Computed values

HSE06 hybrid DFT run on AlB2-type CrB2 (P6/mmm), +2% biaxial strain in the (0001) plane (remark: doubtful) finished: strain energy E_s = 13.78 meV/atom, direction-averaged in-plane stress σ_ip (positive for tension) = 13.30 GPa
HSE06 hybrid DFT run on 21R-SiC (R3m), +4.5% shear strain between [1-100] and [11-20] finished: calculated direct gap E_g,dir = 3.834 eV; vs measured: unstrained SiC (cubic, F-43m): smallest direct gap = 6.0 eV (300 K)
PET-MAD-S 1.6 (machine-learned potential) run on Bi3La6PSe2 (C2/m) finished: V/N = 32.3 A^3/atom
r2SCAN meta-GGA run on Al3Ga5Sb8 (R3m) finished: electron band mass = 0.05 m_e
r2SCAN meta-GGA run on RhIrMnHf (F-43m) finished: bulk modulus = 204 GPa
AM05 run on TaRb3Te4 (I-43m) finished: m_h* (harmonic average over directions) = 0.855 m_e
MN15-L run on Bi (I4/mmm) finished: mean density of states in a window of roughly ±0.2 eV centred on E_F = 0.622 states/eV per atom, mean Fermi speed = 14.26 10⁵ m/s
DFT (PBEsol) run on Zn2PdY3 (P4/mmm) finished: R at 589 nm = 53.90 %, refractive index at 589 nm = 2.196, extinction coefficient at 589 nm = 2.973, refractive index at 193 nm = 1.208, extinction coefficient at 193 nm = 2.067
DFT (PBEsol) run on SrAl2S4 (strontium thioaluminate) (I422) finished: formation energy per atom = -1.46 eV atom⁻¹
DFT (PBEsol) run on Cu2Pt9Fe (P4/mmm) finished: V/N = 14.2 A^3/atom
DFT (PBEsol) run on La6In2AlGe (F222) finished: calculated electronic band gap = 0.00 eV
v2-sregTM run on TlHf2C (P63/mmc), +3% uniaxial strain along [0001] finished: calculated electronic band gap = 0.00 eV